Simulation summary

When Si: the Si(001) surface with 1 Cl, 2 F and 1 H added, structure b7fb4c is calculated with PBEsol, the E − E_initial is -1.59 eV.